Calculated properties

[Stillinger-Weber (force field)] Cd2Hg2SSe3 (P3m1, #156): bulk modulus K = 55 GPa
[r²SCAN] Cs2RbAsF6 (Fm-3m, #225): bulk modulus K = 36 GPa
[PBEsol] Co3Pd2Si5 (P4/mmm, #123), constrained to the Co3Ni2Si5 lattice: bulk modulus K = 329 GPa
[MACE-MPA-0 (machine-learned potential)] Ta2Nb3Ag (Cmmm, #65): bulk modulus K = 152 GPa
[PET-OMat-S (machine-learned potential)] NbPd6Cu (Cmmm, #65), Cmmm ordering: bulk modulus K = 167 GPa
[PBEsol] Nb7Mo (P4/mmm): bulk modulus K = 192 GPa
[PET-OMAD-S (machine-learned potential)] In5Al3P4Sb4 (R3m, #160): bulk modulus K = 54 GPa
[PBEsol] K2In2IBr5 (P1, #1): bulk modulus K = 16 GPa
[PBEsol] trigonal Li2ZrF6: bulk modulus K = 60 GPa
[MACE-MPA-0 (machine-learned potential)] CoNi2Ga (P4/mmm, #123): bulk modulus K = 168 GPa
[PET-OMat-S (machine-learned potential)] Heusler Co2FeGe (Fm-3m, #225): bulk modulus K = 168 GPa
[SevenNet-0 (machine-learned potential)] RuNi3Al4 (P4/mmm, #123): bulk modulus K = 179 GPa
[r²SCAN] MnAl6Sn2 (P-62m, #189): bulk modulus K = 71 GPa
[PET-OMat-S (machine-learned potential)] Ti2Si2CrC5 (P3m1, #156): bulk modulus K = 171 GPa
[PBEsol] Sn2LaPt (Cmcm, #63): bulk modulus K = 89 GPa
[PET-OMat-S (machine-learned potential)] NbTi4Mo5 (P4/mmm): bulk modulus K = 173 GPa